Task: estimate the r²SCAN result for Cs2PbZr3O8 (R3m, No. 160).
Answer: calculated band gap 3.96 eV

Q: What does HSE06 give for Ca2NiC2 (C2/c)?
A: The calculated band gap is 0.00 eV.

Task: estimate the r2SCAN+U+rVV10 result for Mg4NiO4(OH)2 (P-3m1).
Answer: calculated band gap 3.96 eV

Task: estimate the HSE06 result for Na3Cr3USe8 (R-3m, No. 166).
Answer: calculated band gap 1.28 eV

Q: What does HSE06 give for Sr3PBr3 (I4132, No. 214)?
A: The calculated band gap is 2.71 eV.

Q: What does r²SCAN give for LaCu2Al5 (Immm, No. 71)?
A: The calculated band gap is 0.00 eV.

Q: What does HSE06 give for Ra2AmOsO6 (Fm-3m)?
A: The calculated band gap is 1.26 eV.

Q: What does HSE06 give for Eu2GeOsO8 (C2, No. 5)?
A: The calculated band gap is 0.82 eV.

Q: What does HSE06 give for C10H10Ag3N3O12S2 (Pc, No. 7)?
A: The calculated band gap is 3.94 eV.

Task: estimate the r²SCAN result for Ti2SiC MAX phase.
Answer: calculated band gap 0.00 eV

Q: What does HSE06 give for Na2Ti9O19 (C2/m, No. 12)?
A: The calculated band gap is 3.84 eV.

Q: What does r²SCAN give for K2NiCr2Se6 (C2/m, No. 12)?
A: The calculated band gap is 0.49 eV.